Computed values

crystal & symmetry & system & functional & result \\
\hline
TlInCdGeS4 & I222 & - & DFT-PBEsol & theoretical bandgap 0.33 eV \\
CuV3O8 & C2/m & biaxially strained by -1% in the (010) plane & DFT-r2SCAN & highest spin magnetic moment among all atomic sites 0.836 μB; half-trace of the in-plane stress tensor (compression negative) -0.410 GPa \\
Co3Ni4 & R3 & - & OFR2 & mean density of states in a window of roughly ±0.2 eV centred on EF 1.074 states/eV per atom; spin polarization near the Fermi level -72.16 %; highest spin magnetic moment among all atomic sites 1.699 μB \\
TiMoNiSi3 & Amm2 & - & OFR2 & mean density of states in a window of roughly ±0.2 eV centred on EF 0.697 states/eV per atom \\